| compound | symmetry | system | functional | remark | result |
|---|---|---|---|---|---|
| ordered Mg2Si0.25Ge0.75 | No. 221 | antimony dopant on a germanium site, substitution level 1/6 | DFT (LDA) | - | calculated gap between the highest occupied and lowest unoccupied levels 0.000 eV |
| HfTi3VN5 | No. 8 | neutral vacancy on the titanium sublattice (site 3 of 3), 30-atom host supercell | DFT-r2SCAN | - | mean radial shift ⟨Δr⟩ of the defect's first neighbours (negative if inward) 0.083 Å; maximum host-atom displacement 0.202 Å |
| BaSrScBiO6 | No. 146 | - | SOGGA | - | V/N 14 Å^3/atom |
| Mg3AuZn8 | R3m | - | AM05 | - | electronic DOS in a window of about ±0.4 eV centered on the Fermi energy 0.253 states/eV per atom |
| ScZrSi | P4/nmm | neutral Zr vacancy, 24-atom cell, from the pure elements | vdW-DF2 | doubtful: it includes the strain energy of another functional's geometry | formation energy 0.8 eV |
| SrPdP | No. 109 | - | PET-OMAD-S (machine-learned potential) | - | C44 37.66 GPa; Voigt-Reuss-Hill Poisson ratio ν_VRH 0.299; polycrystalline longitudinal sound velocity 4.748 km s⁻¹; polycrystalline shear wave velocity 2.541 km s⁻¹; θ_D from the mean sound velocity 305.6 K |
| Ba4Bi2O | No. 107 | (100) surface, 10.4-Å-thick slab | DFT-HSE06 | - | electron affinity 1.8 eV |
| ordered Cd0.6Zn0.4Se0.4Te0.6 | No. 44 | (100) surface, 8.7-Å-thick slab | r2SCAN+rVV10 | - | surface energy per unit area 0.4 J m⁻² |
| bismuth monobromide | No. 2 | lead dopant on a bismuth site (site 1 of 4), substitution level 1/16 | PBEsol+D3(BJ) | doubtful: it relaxed to a cell whose proportions differ from the given one's by over 8% | energy of substitution -0.1 eV |
| CaScNi2Al4 | No. 38 | yttrium dopant on a calcium site, substitution level 1/4 | DFT-PBEsol | - | electronic DOS in a window of about ±0.4 eV centered on the Fermi energy 0.494 states/eV per atom |
| YTaGe | No. 129 | indium dopant on a germanium site, substitution level 1/8 | HISS | - | electronic DOS in a window of about ±0.4 eV centered on the Fermi energy 0.564 states/eV per atom |
| Sr2Mg2Zn3AuGa4 | No. 8 | - | DFT-r2SCAN | - | ρ 5.963 g/cc; average nearest-neighbor distance ⟨d_NN⟩ 2.718 Å; unit-cell parameter a 16.75 Å; lattice constant b 4.382 Å; c 7.635 Å; interaxial angle β in the conventional cell 117.1 deg |
| MgCd4Te5 | R3m | S substituting for Te (site 5 of 5), 1 in 20 | DFT-HSE06 | - | energy of substitution -0.3 eV |
| BaMgAu2Ga | No. 119 | (100) surface, 8.9-Å-thick slab | BEEF-vdW | doubtful | electronic DOS in a window of about ±0.2 eV centered on the Fermi energy 0.502 states/eV per atom |
| thallium manganese chloride | No. 62 | (001) surface, 14.4-Å-thick slab | r2SCAN+rVV10 | - | largest local magnetic moment (spin contribution) 4.522 μ_B |
| BaMg2PNO8 | No. 143 | - | rSCAN | doubtful: the cell and its end members may not have kept one structure | excess enthalpy over a mechanical mixture of P-3 BaMg2P2O8 and P-3 BaMg2N2O8 16.93 meV/atom |